Calculated properties

[PBE0-D3(BJ)//ωB97X-D3(BJ)] the gas-phase ion-pair formation e⁻ + IrCp(C2H4)2 → Ir(C2H4)2⁺ + Cp⁻ + e⁻ (remark: not checked against measurements; a ground state's spin is unsure): thermochemical threshold energy at 0 K = 9.44 eV
[PBE0-D3(BJ)//ωB97X-D3(BJ)] gas-phase dissociative ionization e⁻ + SiI(NMe2)2 → SiI(NMe2) + NMe2⁺ + 2 e⁻ (remark: not checked against measurements; a ground state's spin is unsure; the ion is taken intact, though it has a lower isomer): thermochemical threshold energy at 0 K = 10.74 eV
[PBE0-D3(BJ)//ωB97X-D3(BJ)] dissociative electron ionisation of an isolated NHBr2 molecule into NBr2⁺, atomic hydrogen and 2 outgoing electrons (remark: not checked against measurements): thermochemical threshold energy at 0 K = 12.94 eV
[ωB97M-V//ωB97X-D3(BJ)] reaction W(CO)4(g) + e⁻ → W(CO)3⁻(g) + CO(g) (remark: not checked against measurements): thermochemical threshold energy at 0 K = 0.13 eV
[r2SCAN-D4//ωB97X-D3(BJ)] the gas-phase dissociative ionization e⁻ + SiHCl → SiH + Cl⁺ + 2 e⁻ (remark: not checked against measurements): thermochemical threshold energy at 0 K = 17.43 eV
[CCSD(T)//ωB97X-D3(BJ)] process Ru(O)H2(g) + e⁻ → RuH2⁺(g, rearranged) + O(g) + 2e⁻ (remark: not checked against measurements; a large triples correction): thermochemical threshold energy at 0 K = 12.56 eV
[r2SCAN-D4//ωB97X-D3(BJ)] the gas-phase dissociative ionization e⁻ + GeCl2(NH2) → GeCl(NH2)⁺ + Cl + 2 e⁻ (remark: not checked against measurements): thermochemical threshold energy at 0 K = 11.53 eV
[ωB97M-V//ωB97X-D3(BJ)] gas-phase ion-pair formation e⁻ + LaCp3 → LaCp2⁺ + Cp⁻ + e⁻ (remark: not checked against measurements): thermochemical threshold energy at 0 K = 7.12 eV
[B2GP-PLYP-D3(BJ)//ωB97X-D3(BJ)] O⁻ production by DEA to gas-phase SiO(OH)2 with Si(OH)2 as the neutral fragment (remark: not checked against measurements): thermochemical threshold energy at 0 K = 4.35 eV
[PBE0-D3(BJ)//ωB97X-D3(BJ)] gas-phase ion-pair formation e⁻ + MoCl2(PMe3) → MoCl(PMe3)⁺ + Cl⁻ + e⁻ (remark: not checked against measurements): thermochemical threshold energy at 0 K = 6.93 eV
[ωB97M-V//ωB97X-D3(BJ)] Cl⁻ production by DEA to gas-phase SnCl3(OAc) with SnCl2(OAc) as the neutral fragment (remark: not checked against measurements): thermochemical threshold energy at 0 K = -0.06 eV
[CCSD(T)//ωB97X-D3(BJ)] the gas-phase dissociative ionization e⁻ + GaMe3(OH2) → GaMe3 + H2O⁺ + 2 e⁻ (remark: not checked against measurements): thermochemical threshold energy at 0 K = 12.93 eV